Calculated properties

hybrid DFT (HSE06) gives BaLuTe2 (space group R-3m) (lattice fixed to that of BaLaTe2) a theoretical VBM–CBM gap of 0.00 eV.

HSE06+D3 gives BBr3 (space group P63/m) (at 2 GPa) (remark: without LO-TO splitting) a top zone-centre optical mode of 822 cm⁻¹.